[PBEsol] CrN4Ti3 in Pmmm, No. 47, Mn dopant on a Ti site (Mn_{Ti}) (site 2 of 2), 1 in every 12 substituted: ΔE_sub = 3.2 eV
[r²SCAN] Al2CuPtRu2 in P4/mmm, No. 123, (110) facet, 4.3 Å thick film: work function = 4.6 eV
[r2SCAN+rVV10] FrKCl2 in R-3m, Ba substituting for K, 1 in 7 (remark: doubtful: the moment doesn't fit the electron count, so bands are partly filled on this k-mesh): total magnetization of the cell = 0.750 Bohr magnetons, largest on-site spin moment = 0.110 Bohr magnetons
[LDA] CdMg2O4Zn in P3m1, No. 156, (11-20) facet, 5.0 Å thick film (remark: doubtful: it includes the strain energy of another functional's geometry): surface formation energy = 1.3 J/m^2
[MACE-MPA-0 (machine-learned potential)] Ca2Pb2STe3 in I4/mmm, No. 139: VRH shear modulus G = 22.41 GPa, Young's modulus (Voigt–Reuss–Hill average) = 56.55 GPa, highest Γ-point phonon frequency of the simulation cell = 188.6 1/cm, Poisson's ratio from the Hill-averaged bulk and shear moduli = 0.262, isotropic aggregate VP = 3.453 km/s, vt (polycrystal) = 1.961 km/s
[HSE06] NbO10Ta3 in P1, No. 1, neutral vacant O site (Va_{O}) (site 1 of 10), relative to the pure elements, supercell of 28 atoms: defect formation energy = 6.4 eV
[BEEF-vdW] FeHfNiSi2 in I-4m2, No. 119, (100) facet, 7.4 Å thick film: work function = 4.8 eV
[PBEsol] Pd3NiCu2 in P4/mmm, (110) surface, 8.3 Å film: computed band gap Eg = 0.0 eV
[LDA] AlO4W in Cmmm, No. 65, (010) facet, 6.6 Å thick film: work function = 5.7 eV
[r²SCAN] AsCu2Hf2PSiSn in I212121, No. 24: V/N = 16 Å³/atom
[PBEsol] Al6BaRh in P4/mmm, No. 123, Tl dopant on an Al site (Tl_{Al}) (next to 5 Al), 1 in every 24 substituted: density of states within about 0.4 eV of the Fermi energy = 0.378 states/eV per atom
[r²SCAN] RuRh2Co in R-3m: magnetic moment = 0.6 μB per atom
[PBEsol] YSc3Al4O12 in Pm: isotropic aggregate VP = 9.056 km/s, vt (polycrystal) = 5.125 km/s, Debye temperature (elastic) = 801.4 K
[vdW-DF3-opt2] PtSe6Sn2 in R-3, No. 148, freestanding sheet, 1L (remark: doubtful): harmonic average of the effective mass of holes over crystal directions = 0.771 m₀
[PBEsol] AlMg4O8Ta in F-43m, No. 216, Hf dopant on a Ta site (Hf_{Ta}), 1 in every 4 substituted (remark: doubtful: the moment doesn't fit the electron count, so bands are partly filled on this k-mesh): total magnetization of the cell = 0.808 Bohr magnetons, largest on-site spin moment = 0.042 Bohr magnetons
[LDA] Ag7Cu in I4/mmm, No. 139, neutral vacant Cu site (Va_{Cu}), 32-atom supercell: density of states within about 0.4 eV of the Fermi energy = 0.279 states/eV per atom
[LDA] YWN2 in Pnma, C substituting for N (next to 3 W and 3 Y), 1 in 16 (remark: doubtful: it includes the strain energy of another functional's geometry): ΔE_sub = 2.4 eV
[HSE06] Al2CuMo in Cmmm, No. 65, neutral Al antisite on the Mo site (Al_{Mo}), 32-atom supercell: density of states within about 0.4 eV of the Fermi energy = 0.297 states/eV per atom
[HSE12s] La2Mg in Cmcm, No. 63, (100) facet, 5.7 Å thick film: work function = 2.9 eV
[r2SCAN+rVV10] CrRh3 in P-6m2, No. 187, (11-20) facet, 6.6 Å thick film (remark: doubtful): magnetic moment = 0.4 μB per atom
[r²SCAN] orthorhombic CsIO4, (001) facet, 7.2 Å thick film: conduction band minimum below the vacuum level = 4.2 eV
[SevenNet-0 (machine-learned potential)] CaCu4Si3 in P4/mmm, No. 123, Sb dopant on a Si site (Sb_{Si}) (5-fold site), 1 in every 12 substituted: ΔE_sub = 0.2 eV
[PBEsol] K2HTiF7 in P21/m, O substituting for F (site 2 of 5), 1 in 28 (remark: doubtful: the result may have an error that comes from the set-up or the analysis): largest on-site spin moment = 0.623 Bohr magnetons
[PET-OMat-S+D3(BJ) (machine-learned potential)] Mo2S3Se in Pmc21, No. 26, freestanding sheet, 2 ML: cleavage energy = 0.5 J/m^2